When Zr3Ga intermetallic (Pnma) is calculated with GGA-PBE, the formation energy is -0.26 eV per atom.

When cesium strontium bismuth oxide (CsSrBiO3) (P63mc) is calculated with r2SCAN meta-GGA, the formation energy is -1.94 eV per atom.

When GePBr (P3m1) is calculated with r2SCAN+rVV10, the formation energy is -0.26 eV per atom.

When Pd3P2S8 (P-3m1) is calculated with HSE06+D3, the formation energy is -0.38 eV per atom.

We ran optB86b-vdW on Bi2PbPo2Te2 (R-3m) and found that its formation energy is -0.25 eV per atom.

When lithium copper germanide (Li2CuGe) (F-43m) is calculated with r2SCAN meta-GGA, the formation energy is -0.33 eV per atom.

We ran rev-vdW-DF2 on bismuth fluoride (BiF5) (I4/m) and found that its formation energy is -1.83 eV per atom.

We ran r2SCAN meta-GGA on NaTeO2F (Pnma) and found that its formation energy is -1.70 eV per atom.

When lithium copper arsenide (Li5CuAs2) (P-6m2) is calculated with r2SCAN+rVV10, the formation energy is -0.69 eV per atom.

We ran r2SCAN meta-GGA on Ti8Nd8O19Se9 (P4/mmm) and found that its formation energy is -2.99 eV per atom.

When lanthanum tantalum nitride (La3Ta2N6) (I4/mmm) is calculated with r2SCAN meta-GGA, the formation energy is -1.64 eV per atom.

We ran r2SCAN meta-GGA on potassium mercury antimonide (KHgSb) (P63/mmc) and found that its formation energy is -0.47 eV per atom.